Calculated properties

| Formula | Space group | Case | Functional | Result |
|---|---|---|---|---|
| CrRh$_2$Te$_4$ | C2/m, No. 12 | - | DFT (PBEsol) | cell length a 12.78 Å; b 4.015 Å; lattice constant c 6.970 Å; D$_{calc}$ 8.402 g/cc; mean NN distance 2.656 Å; β (conventional cell) 121.9 degrees |
| Cu$_2$RhTi | I4/mmm, No. 139 | zirconium substitutional on titanium, substituted fraction x = 1/9 | DFT (r2SCAN) | cell length a 3.592 Å; lattice constant c 8.178 Å; average distance from the dopant site to its 12 nearest neighbors 2.708 Å; atomic volume change ΔΩ/Ω$_0$ 1.290 % |